Computed values

Formula & System & Theory & Remark & Result \\
\hline
a-In-Zn-O (cation ratio In:Zn = 1:2) & Zn atom (with a share of the trapped electrons; neighbours O at 1.95, 1.96 and 2.01 Å; nearest metal In at 2.65 Å; 2.09 Å from the defect) at an O vacancy (charge 0; the missing O was bonded to 2 In and 2 Zn; nearest metals In at 1.7 Å, Zn at 2.1 Å, Zn at 2.4 Å, In at 2.6 Å and Zn at 3.2 Å) & LAK on r²SCAN geometries & such values missed their lab check; a learned potential made the glass; it may ionize in a larger cell & quadrupole coupling C_Q of ⁶⁷Zn -13.5 MHz; field-gradient asymmetry η 0.09 \\
a-Ga-Zn-O (cation ratio Ga:Zn = 1:5) & Zn atom (bonded to 4 O; 3.19 Å from the defect) at an O vacancy (charge +2; the missing O was bonded to 1 Ga and 3 Zn; nearest metals Zn at 1.8 Å, Zn at 2.1 Å, Zn at 2.3 Å, Ga at 2.5 Å and Zn at 3.2 Å) & LAK on r²SCAN geometries & such values missed their lab check; a learned potential made the glass & quadrupole coupling C_Q of ⁶⁷Zn 36.5 MHz \\
a-InGaZnO (In:Ga:Zn = 1:3:6) & Zn atom (bonded to 4 O and 1 H; to 4 O without the defect; 2.00 Å from the defect) at interstitial H (charge -1; as H on metal; nearest metals Zn at 1.7 Å, Zn at 1.9 Å, Zn at 2.0 Å, Zn at 3.1 Å and Zn at 3.4 Å) & r2SCAN & such values missed their lab check; a learned potential made the glass; usually not the lowest form at this charge; includes a lasting rearrangement of the glass & quadrupole coupling C_Q of ⁶⁷Zn -25.6 MHz; field-gradient asymmetry η 0.53 \\
a-Ga-Zn-O (cation ratio Ga:Zn = 1:2) & Zn atom (bonded to 3 O and 1 H; to 4 O without the defect; 1.94 Å from the defect) at an O vacancy holding one H (charge -1; as H on metal; the missing O was bonded to 1 Ga and 3 Zn; nearest metals Ga at 1.8 Å, Zn at 2.1 Å, Zn at 2.2 Å, Zn at 2.8 Å and Zn at 3.2 Å) & r2SCAN & such values missed their lab check; a learned potential made the glass; metals trap two of the electrons, and in HSE06 such forms are almost never as stable as charge +1 & quadrupole coupling C_Q of ⁶⁷Zn 37.6 MHz; field-gradient asymmetry η 0.68 \\